DFT results

WC run on Ta2NbCN2 [No. 8] (remark: doubtful: it includes the strain energy of another functional's geometry) finished: ΔHf = -1.01 eV atom⁻¹
DFT-r2SCAN run on WTiZrSnS8 [P-1] finished: unit-cell parameter a = 6.887 Å, unit-cell parameter b = 7.071 Å, c lattice constant = 7.351 Å, density = 4.357 g/cc, avg. NN distance rNN = 2.443 Å
DFT-r2SCAN run on Sc3Ni2Zn [No. 123], lattice fixed to that of Sc3Pd2Zn finished: N(E) within ~0.2 eV of EF = 0.659 states/eV per atom
TASK run on Cd2SeTe [No. 160], +1% uniaxial strain parallel to [0001] finished: theoretical VBM–CBM gap = 1.42 eV
rVV10 run on W2TiMoSe8 [No. 25] finished: mean atomic volume = 21.7 Å3/atom
rigid-ion Morse (force field) run on Sr6GeO8 [No. 225] finished: νH = 0.254, longitudinal wave velocity of the polycrystalline aggregate = 5.399 km/s, aggregate shear-wave velocity VS = 3.101 km/s, elastic Debye temperature θD = 399.0 K
DFT-PBEsol run on Rb2K2Sr3CaAs4 [Fmm2] finished: me* = 0.22 m₀
AM05 run on Nb2Cr3Co [No. 166] finished: N(E) within ~0.2 eV of EF = 1.570 states/eV per atom
DFT-HSE06 run on cubic MnZrF6 [Fm-3m], +1% biaxial strain in the (001) plane (remark: without LO-TO splitting) finished: ω_max(Γ) = 631 1/cm
DFT-PBEsol run on Ca3AuN [No. 221], +2.4% uniaxial strain parallel to [001] (remark: without LO-TO splitting) finished: ω_max(Γ) = 342 1/cm
PET-OMat-S (machine-learned potential) run on Nb2WCN2 [No. 38], [010], [001] shear strain component = +4.5% (remark: without LO-TO splitting) finished: ω_max(Γ) = 635 1/cm
DFT-HSE06 run on Ta5Ru [No. 12], -3% uniaxial strain parallel to [010] finished: N(E) within ~0.2 eV of EF = 0.595 states/eV per atom, E(ε) − E(0) = 11.52 meV/atom, axial stress under uniaxial loading (tensile positive) = -6.816 GPa
PET-MAD-S 1.6 (machine-learned potential) run on La2GaTe [Cmcm] finished: Hill shear modulus = 21.57 GPa, isotropic Young's modulus in the Voigt–Reuss–Hill (VRH) scheme = 56.57 GPa, νH = 0.312, longitudinal wave velocity of the polycrystalline aggregate = 3.536 km/s, aggregate shear-wave velocity VS = 1.850 km/s, elastic Debye temperature θD = 195.5 K
DFT-r2SCAN run on Y2Cu2Zn [Immm] finished: ΔHf = -0.30 eV atom⁻¹
r2SCAN+D3(BJ) run on HfZrSn2Se4Te4 [C2/m] finished: ΔHf = -0.73 eV atom⁻¹
PET-OMAD-S (machine-learned potential) run on Au2InPd2Sb [P-4m2] (remark: without LO-TO splitting) finished: ω_max(Γ) = 176 1/cm
DFT-r2SCAN run on Al8Sb5As3 [No. 146] finished: ΔHf = -0.22 eV atom⁻¹
DFT-PBEsol run on SrNiCuAl [No. 160] finished: elastic tensor component C13 = 22.78 GPa, elastic tensor component C33 = 94.91 GPa, elastic tensor component C44 = 16.17 GPa, direction-averaged ωp = 5.379 eV, basal-plane Drude plasma energy ħω_p = 6.226 eV, ⟨ρλ⟩ (orientational average) = 11.39 10⁻¹⁶ Ω m²
DFT-PBEsol run on Cu4Mg2SiGeS8 [Pm] finished: me* = 0.25 m₀
PET-OMAD-S+D3(BJ) (machine-learned potential) run on ZrS2 [No. 166], at 2 gigapascals finished: softest optical mode frequency at q = 0 (negative if unstable) = 173.6 1/cm
DFT-PBEsol run on Ti4WRu3 [P4/mmm] finished: softest optical mode frequency at q = 0 (negative if unstable) = 77.89 1/cm
r2SCAN+D4 run on C4O6 [No. 14] finished: mean atomic volume = 11.0 Å3/atom
DFT (LDA) run on CuZnAl4 [No. 141] finished: ΔHf = -0.10 eV atom⁻¹
Stillinger-Weber (force field) run on Hg3Zn4Se7 [No. 119] (remark: without LO-TO splitting) finished: ω_max(Γ) = 321 1/cm
DFT-HSE06 run on Zr2TaNb5O12 [No. 1] finished: unit-cell parameter a = 6.742 Å, unit-cell parameter b = 6.748 Å, c lattice constant = 6.756 Å, density = 6.085 g/cc, avg. NN distance rNN = 2.044 Å
DFT-PBEsol run on GaAlB2N4 [Amm2], -1.6% biaxial strain in the (001) plane (remark: without LO-TO splitting) finished: ω_max(Γ) = 962 1/cm
DFT-PBEsol run on Ge5SSe3Te [I4mm] finished: mean atomic volume = 22.3 Å3/atom
DFT-r2SCAN run on BaIrNiAu [R3m] finished: resistivity ρ at 300 K = 20.7 micro-ohm cm
DFT-HSE06 run on Li2HgSiS2Se2 [No. 42] finished: me* = 0.22 m₀
PET-OMat-S (machine-learned potential) run on Ti2AuAg3 [No. 99] finished: ΔHf = -0.10 eV atom⁻¹
DFT-PBEsol run on ScSi2TaO8 [No. 119] finished: softest optical mode frequency at q = 0 (negative if unstable) = 133.4 1/cm, mean electronic dielectric constant ε∞ = 4.379, orientation-averaged phonon thermal conductivity at 300 K = 14.62 W/m-K, κL (⊥ c, 300 K) = 14.10 W/m-K, c-axis phonon thermal conductivity κph at T = 300 K = 15.67 W/m-K, directionally averaged lattice thermal conductivity at 300 K without isotope scattering = 14.65 W/m-K
DFT-r2SCAN run on NiCo3 [No. 221] finished: magnetization M = 1.56 Bohr magnetons per atom